Calculated properties

- orthorhombic BaPbSr2Hf2S8 (Amm2, No. 38): LDA (remark: doubtful: it includes the strain energy of another functional's geometry) E_mix (ref. BaSrHfS4 and PbSrHfS4, both Cmmm) -1.476 meV/atom